[PBEsol] cubic Rb₂LiInH₆ in Fm3̄m, cubic: formation energy from the elements = -0.16 eV/atom
[PBEsol+D3] trigonal Al₃PAs₂ in P3̄m1, trigonal: formation energy from the elements = -0.29 eV/atom
[MACE-MPA-0 (machine-learned potential)] rhombohedral Sn₅Ge₂Si₃ in R3m, rhombohedral: formation energy from the elements = 0.11 eV/atom
[r²SCAN] cubic TaAl in Pm3̄m, cubic: formation energy from the elements = 0.07 eV/atom; vs expt.: TaAl (phase not stated): formation enthalpy -19.2 kcal/mol (298 K)
[r²SCAN] PrIrSi in P4/nmm: formation energy from the elements = -1.13 eV/atom
[PET-OMat-S (machine-learned potential)] orthorhombic Zn₄N₂Se in Cmcm, orthorhombic: formation energy from the elements = 0.07 eV/atom
[PBEsol] monoclinic Pb₂MgWO₆ in P2₁/c, monoclinic: formation energy from the elements = -2.00 eV/atom
[rev-vdW-DF2] tetragonal VNi₈ in I4/mmm, tetragonal (remark: doubtful: it includes the strain energy of another functional's geometry): formation energy from the elements = -0.13 eV/atom
[MS0] rhombohedral Sb₂B₃N₃P₂ in R3m, rhombohedral (remark: doubtful: it includes the strain energy of another functional's geometry): formation energy from the elements = 0.21 eV/atom
[PBEsol] orthorhombic Ti₅Ru₆Al in Immm, orthorhombic: formation energy from the elements = -0.77 eV/atom
[r²SCAN] OsIn2 in Fddd (remark: doubtful: it includes the strain energy of another functional's geometry): formation energy from the elements = 0.29 eV/atom
[SevenNet-l3i5+D3(BJ) (machine-learned potential)] trigonal Hf₂SnS₄Se₂ in P3m1, trigonal: formation energy from the elements = -1.22 eV/atom